Simulation summary

At the DFT-r2SCAN level, the (001) facet of La-Mg-Co-Cu compound La2Mg4CoCu (Amm2) (half a layer of La termination above La and 2 Mg) shows an electron work function of 2.7 eV. At the r2SCAN with HSE06 band edges level, a Cd-on-Cu antisite defect (Cd(Cu)) in wurtzite-stannite copper cadmium tin sulfide shows a (0/+) charge transition level above the VBM of 1.12 eV and a donor ionization energy (0/+) of 0.01 eV. At the DFT-r2SCAN level, the (001) facet of BeZnSn2As4 (beryllium zinc tin arsenide) (I-42m) (half a layer of BeZn termination above 2 As, from the bulk band edges) shows an IP of 5.2 eV. According to DFT-r2SCAN, a Ca-on-Al substitution adjacent to a Ca-on-Al substitution (Ca(Al)–Ca(Al)) in aluminum nitride (AlN) has a binding energy E_b (energy released on pairing) for Ca(Al)[+] + Ca(Al)[+] ⇌ (Ca(Al)–Ca(Al))[2+] of -0.19 eV, a binding energy E_b (energy released on pairing) for Ca(Al)[0] + Ca(Al)[+] ⇌ (Ca(Al)–Ca(Al))[+] of 0.20 eV, a binding energy E_b (energy released on pairing) for Ca(Al)[0] + Ca(Al)[0] ⇌ (Ca(Al)–Ca(Al))[0] of 0.14 eV, a binding energy E_b (energy released on pairing) for Ca(Al)[−] + Ca(Al)[0] ⇌ (Ca(Al)–Ca(Al))[−] of 0.14 eV and a binding energy E_b (energy released on pairing) for Ca(Al)[−] + Ca(Al)[−] ⇌ (Ca(Al)–Ca(Al))[2−] of -0.64 eV.